compound & symmetry & case & method & remark & result & experimental value \\
\hline
MgO4V2 & I41/amd & vanadium-site tin, 1/8 substitution & r2SCAN meta-GGA & not the ground state & lattice constant a 6.015 Å; lattice constant c 8.428 Å; mean distance from the doped site to its 6 nearest neighbours 2.060 Å; change in volume per atom 3.186 % & - \\
BeMgSe2 & Cm & - & HSE06 hybrid DFT & - & lattice constant a 12.89 Å; lattice constant b 3.867 Å; lattice constant c 6.922 Å & - \\
CuSc2Si3 & Fmmm & scandium-site lutetium (next to 2 Cu and 10 Si), 1/12 substitution & r2SCAN meta-GGA & - & lattice constant a 7.495 Å; lattice constant b 7.816 Å; lattice constant c 13.54 Å; mean distance from the doped site to its 12 nearest neighbours 2.961 Å; change in volume per atom 0.571 % & - \\
Mg2Se2Te3Zn3 & R3m & - & MACE-MPA-0+D3(BJ) (machine-learned potential) & - & shear modulus (Hill average) 17.59 GPa; Young's modulus (Hill average) 47.14 GPa; elastic constant C11 76.19 GPa; elastic constant C12 36.43 GPa; elastic constant C13 31.65 GPa; elastic constant C33 90.94 GPa & - \\
Mg3Sc2Au2Zn & P-4m2 & Ni substituting for Zn, 1 in 4 & rVV10 & - & substitution energy 0.14 eV & - \\
Al3GaInP5 & Imm2 & - & MACE-MPA-0+D3(BJ) (machine-learned potential) & - & lowest optical phonon at the zone centre (negative if imaginary) 64.32 cm⁻¹ & - \\
RhCo & I41/amd & (110) surface, 10.2 Å film & HSE06 hybrid DFT & - & density of states within about 0.2 eV of the Fermi level 0.401 states/eV per atom; spin polarisation near the Fermi level -49.47 %; largest spin moment on one atom 2.394 μB & - \\
NiPtBi2O8 & P2/m & neutral Ni-on-Bi antisite, 24-atom cell & optB88-vdW & - & density of states within about 0.4 eV of the Fermi level 0.574 states/eV per atom; spin polarisation near the Fermi level -10.29 %; net spin moment of the cell 3.287 μB; largest spin moment on one atom 1.095 μB & - \\
BaS3Sr2 & Immm & sulfur-site chlorine (site 1 of 2), 1/15 substitution & EV93 & - & calculated widest gap near the Fermi level 2.944 eV; calculated gap between filled and empty levels 0.000 eV & - \\
johannsenite (CaMnO6Si2) & - & silicon-site gallium, 1/8 substitution & PBEsol+U & not the ground state & net spin moment of the cell 19 μB; largest spin moment on one atom 4.643 μB & - \\
Ba5BiSbO2 & Cm & - & r2SCAN meta-GGA & - & energy of mixing from Ba5Bi2O2 and Ba5Sb2O2 in the C2/m structure 0.361 meV/atom & - \\
WAs2 & C2/m & Br substituting for As (6-fold site), 8.33% Br & DFT (PBEsol) & - & density of states within about 0.4 eV of the Fermi level 0.501 states/eV per atom & - \\
BeHg6Te7 & R3 & neutral tellurium monovacancy (site 2 of 3), 28-atom host supercell, chemical potentials taken from the elemental phases & DFT (PBEsol) & - & formation energy 2.10 eV & - \\
Pt4Rh (10-11) surface & R-3m & 7.1 Å slab & r2SCAN meta-GGA & - & surface energy 2.06 J/m² & - \\
CSi & Amm2 & - & r2SCAN meta-GGA & - & lattice constant a 3.089 Å; lattice constant b 6.308 Å; lattice constant c 8.962 Å; density 3.050 g/cm³; mean distance to the nearest neighbour 1.800 Å; shortest distance between two atoms 1.665 Å & CSi (2H, P63mc): density = 3.214 g/cm³ (293 K) \\
Al4B3GaN8 & Cm & neutral aluminum monovacancy (site 1 of 4), 32-site supercell & DFT (PBEsol) & doubtful: the cell, or its vacuum, may be too small for this result & net spin moment of the cell 1 μB; largest spin moment on one atom 0.411 μB & - \\